Calculated properties

compound  space group  system  functional  remark  result
NbMo₂TiSe₈  Pmm2, orthorhombic  -  r2SCAN+rVV10  -  a 3.380 Å; b lattice parameter 12.87 Å; unit cell dimension c 5.893 Å
TaVCu  Cmmm  -  r²SCAN  -  formation energy 0.06 eV/atom
Tl₂PdBrCl₅  I4mm, tetragonal  -  r²SCAN  -  calculated band gap 0.97 eV
In₈P₅As₂Sb  Amm2, orthorhombic  neutral vacancy on the In sublattice (V(In)) (site 2 of 4), 32-site supercell, all Δμ = 0 relative to the elemental phases  GGA-PBEsol  doubtful  E_form 2.04 eV
Si₄CSnGe₂  Cm, monoclinic  -  HISS  -  V/N 19.2 Å³/atom
WTl₂Cl₄Br₂  C2/m, monoclinic  (110) slab, 11.4 Å thin film  PET-OMat-S (machine-learned potential)  -  surface energy σ 0.02 J/m²
TaCr₃Ag₂S₈  P2/m, monoclinic  neutral vacancy on the Cr sublattice (V(Cr)) (site 1 of 2), supercell of 28 atoms  r²SCAN  not the ground state  total spin moment per cell 12.01 μ_B; largest atomic spin magnetic moment 2.838 μ_B
GaIn₇As₅Sb₃  Pm, monoclinic  neutral antisite As on the Sb sublattice (As(Sb)) (site 2 of 3), supercell of 32 atoms  HSE  -  calculated occupied-unoccupied gap 0.071 eV